Simulation summary

compound	symmetry	system	functional	remark	enthalpy of formation [eV per atom]
Lu3InN4	C2/m	C2/m order with 46% unlike pairs	DFT (PBEsol)	doubtful	-1.4
La2O7Ti2	Cmc21, #36	-	DFT (PBEsol)	-	-3.5
Hf3O9Pb2Sn	P4/mmm, #123	-	DFT (PBEsol)	-	-2.6
ZrTa	P-3m1	-	optB86b-vdW	-	0.2